Computed values

Formula, System, Theory, Remark, Result
"Mo (110), bare", "tetrakis(dimethylamido)hafnium adsorbed on a full inhibitor layer of ethanol (bound by EtOH → C2H5O* + ½ H2; 5.9 per nm²), less one molecule per cell,, 10 Pa gas pressure, 1.54 nm² cell", transition-state theory on r2SCAN+rVV10, not checked against measurements; the reference layer relaxed to a lower form; with estimated vibrations, "log10 of the equilibrium fractional coverage by the intact molecule, ignoring reactions (250 °C) -9.8"
amorphous Al2O3 with 7.2 OH/nm², "dicarbonyl(methylcyclopentadienyl)(nitrosyl)molybdenum adsorbed on a full inhibitor layer of acetic acid (bound by AcOH + OH* → C2H3O2* + H2O; 5.4 per nm²), 10 Pa gas pressure, 1.11 nm² cell", transition-state theory on rev-vdW-DF2//r2SCAN+rVV10, not checked against measurements; one patch of a glass that a learned potential made; the reference layer relaxed to a lower form; the slab has a lower form; with estimated vibrations, "log10 of the equilibrium fractional coverage by the intact molecule, ignoring reactions (250 °C) -9.8"
amorphous SiO2 substrate (OH density 4.1/nm²) after the Ru(tmm)(CO)3 precursor chemisorbs on O-H* without ligand loss to give O-Ru(CO)3(tmm·H)*, "H2 adsorbed, 10 Pa gas pressure, 1.45 nm² cell", transition-state theory on ωB97M-V//r2SCAN+rVV10, not checked against measurements; one patch of a glass that a learned potential made; the slab has a lower form, "log10 of the equilibrium fractional coverage by the intact molecule, ignoring reactions (250 °C) -7.9"
"W (110), bare", "(cyclopentadienyl)tris(dimethylamido)hafnium adsorbed on a full inhibitor layer of CF3COOH (bound by CF3COOH → C2OF3* + O* + ½ H2; 3.4 per nm²), less one molecule per cell,, 10 Pa gas pressure, 1.48 nm² cell", transition-state theory on rev-vdW-DF2//r2SCAN+rVV10, not checked against measurements; with estimated vibrations, "log10 of the equilibrium fractional coverage by the intact molecule, ignoring reactions (250 °C) -7.4"
clean TiN(100), "RuO4 adsorbed on a full inhibitor layer of trichloro(propyl)silane (bound by Si(nPr)Cl3 → SiC3H7Cl2* + Cl*; 1.7 per nm²), 10 Pa gas pressure, 1.78 nm² cell", transition-state theory on optB88-vdW//r2SCAN+rVV10, not checked against measurements; its electronic state is in doubt; with estimated vibrations, "log10 of the equilibrium fractional coverage by the intact molecule, ignoring reactions (250 °C) 0.0"
"Co (0001), bare", "MoO2Cl2 adsorbed on a full inhibitor layer of acetic acid (bound by AcOH → C2H3O2* + ½ H2; 6.8 per nm²), 10 Pa gas pressure, 1.47 nm² cell", transition-state theory on r2SCAN+rVV10, "not checked against measurements; the adsorbed precursor is ionized, so this holds only at about one per cell; with estimated vibrations", "log10 of the equilibrium fractional coverage by the intact molecule, ignoring reactions (400 °C) -7.5"
"bare Si(100), with buckled dimers (p(2×2))", "B2H6 adsorbed, 1.18 nm² cell, gas at 10 Pa", transition-state theory on HSE06-D3(BJ)//r2SCAN+rVV10, not checked against measurements, "log10 of the equilibrium fractional coverage by the intact molecule, ignoring reactions (250 °C) -6.7"
amorphous HfO2 with 6.7 OH/nm², "tetrakis(ethylmethylamido)hafnium adsorbed on a full inhibitor layer of bis(dimethylamino)dimethylsilane (bound by SiMe2(NMe2)2 + H* → SiC4H12N* + C2H7N; 1.7 per nm²), 10 Pa gas pressure, 1.19 nm² cell", transition-state theory on r2SCAN+rVV10, not checked against measurements; one patch of a glass that a learned potential made; with estimated vibrations, "log10 of the equilibrium fractional coverage by the intact molecule, ignoring reactions (250 °C) -7.6"
"Ru (0001), bare", "dicarbonyl(cyclopentadienyl)cobalt adsorbed on a full inhibitor layer of acetylacetone (enol) (bound by Hacac → C5H7O2* + ½ H2; 2.5 per nm²), less one molecule per cell,, 10 Pa gas pressure, 1.57 nm² cell", transition-state theory on rev-vdW-DF2//r2SCAN+rVV10, not checked against measurements; with estimated vibrations, "log10 of the equilibrium fractional coverage by the intact molecule, ignoring reactions (250 °C) -7.4"
bare RuO2(110), "H2 adsorbed, 1.18 nm² cell, gas at 10 Pa", transition-state theory on rev-vdW-DF2//r2SCAN+rVV10, this method missed its lab check on desorption; its electronic state is in doubt; r2SCAN+rVV10's magnetism here may be an artefact, "log10 of the equilibrium fractional coverage by the intact molecule, ignoring reactions (250 °C) -6.1"
"hydroxylated monoclinic ZrO2(-111), with 4.5 bridging OH per nm²", "bis(ethylcyclopentadienyl)ruthenium adsorbed on a full inhibitor layer of ethanol (bound by EtOH + OH* → C2H5O* + H2O; 4.5 per nm²), 1.33 nm² cell, gas at 10 Pa", transition-state theory on HSE06-D3(BJ)//r2SCAN+rVV10, not checked against measurements; with estimated vibrations, "log10 of the equilibrium fractional coverage by the intact molecule, ignoring reactions (250 °C) -7.4"
amorphous Ta2O5 with 4.7 OH/nm², "tricarbonyl(trimethylenemethane)ruthenium adsorbed on a full inhibitor layer of bis(dimethylamino)dimethylsilane (bound by SiMe2(NMe2)2 + H* → SiC4H12N* + C2H7N; 3.1 per nm²), less one molecule per cell,, 10 Pa gas pressure, 1.27 nm² cell", transition-state theory on r2SCAN+rVV10, not checked against measurements; one patch of a glass that a learned potential made; the slab has a lower form; with estimated vibrations, "log10 of the equilibrium fractional coverage by the intact molecule, ignoring reactions (250 °C) -9.4"
amorphous Si3N4 with 4.3 NH2 and 4.3 NH per nm², "(cyclopentadienyl)tris(dimethylamido)hafnium adsorbed on a full inhibitor layer of CF3COOH (bound by CF3COOH + NH2* → C2O2F3* + NH3; 3.4 per nm²), less one molecule per cell,, 1.16 nm² cell, gas at 10 Pa", transition-state theory on r2SCAN+rVV10, not checked against measurements; one patch of a glass that a learned potential made; the slab has a lower form; with estimated vibrations, "log10 of the equilibrium fractional coverage by the intact molecule, ignoring reactions (250 °C) -6.2"
"amorphous Si2N2O surface model with NH2, OH and NH groups at respective areal densities of 1.7, 3.4 and 3.4 nm⁻²", "aniline adsorbed, 10 Pa gas pressure, 1.18 nm² cell", transition-state theory on optB88-vdW//r2SCAN+rVV10, not checked against measurements; one patch of a glass that a learned potential made; the slab has a lower form, "log10 of the equilibrium fractional coverage by the intact molecule, ignoring reactions (250 °C) -5.0"
"Cu (111), bare", "(cyclopentadienyl)tris(dimethylamido)hafnium adsorbed, 10 Pa gas pressure, 0.88 nm² cell", transition-state theory on rev-vdW-DF2//r2SCAN+rVV10, this method missed its lab check on desorption; crowded by its periodic images, "log10 of the equilibrium fractional coverage by the intact molecule, ignoring reactions (250 °C) -10.3"
amorphous MoO3 with 4.1 × 10¹⁴ OH/cm² (model of Mo native oxide), "HfCl4 adsorbed on a full inhibitor layer of (dimethylamino)trimethylsilane (bound by SiMe3(NMe2) + H* → SiC3H9* + C2H7N; 2.7 per nm²), less one molecule per cell,, 10 Pa gas pressure, 1.46 nm² cell", transition-state theory on ωB97M-V//r2SCAN+rVV10, not checked against measurements; one patch of a glass that a learned potential made; with estimated vibrations, "log10 of the equilibrium fractional coverage by the intact molecule, ignoring reactions (250 °C) -1.5"
amorphous TiO2 with 4.1 OH/nm², "tricarbonyl(trimethylenemethane)ruthenium adsorbed on a full inhibitor layer of acetic acid (bound by AcOH + OH* → C2H3O2* + H2O; 4.1 per nm²), 10 Pa gas pressure, 1.46 nm² cell", transition-state theory on r2SCAN+rVV10, not checked against measurements; one patch of a glass that a learned potential made; with estimated vibrations, "log10 of the equilibrium fractional coverage by the intact molecule, ignoring reactions (250 °C) -6.9"